DFT results

DFT-r2SCAN run on Ir2AuSn4 (space group R-3m) finished: 5p-projected electron count per Sn site in the occupied bands = 2.5, occupied Sn 5p band centre relative to EF = -3.75 eV
DFT-r2SCAN run on TaRh2Cu (space group Fm-3m) finished: 5d-projected electron count per Ta site in the occupied bands = 3.7, occupied Ta 5d band centre relative to EF = -3.74 eV, 4d-projected electron count per Rh site in the occupied bands = 8.3, occupied Rh 4d band centre relative to EF = -3.42 eV, 3d-projected electron count per Cu site in the occupied bands = 9.7, occupied Cu 3d band centre relative to EF = -2.73 eV
DFT-r2SCAN run on Ag2Cr2RhS6 (space group C2/m) finished: 3p-projected electron count per S site in the occupied bands = 4.6, occupied S 3p band centre relative to EF = -3.24 eV
DFT-r2SCAN run on V4AlSnC2 (space group P-6m2) finished: 3d-projected electron count per V site in the occupied bands = 3.9, occupied V 3d band centre relative to EF = -2.58 eV, 3p-projected electron count per Al site in the occupied bands = 2.3, occupied Al 3p band centre relative to EF = -3.25 eV, 5s-projected electron count per Sn site in the occupied bands = 1.4, occupied Sn 5s band centre relative to EF = -8.37 eV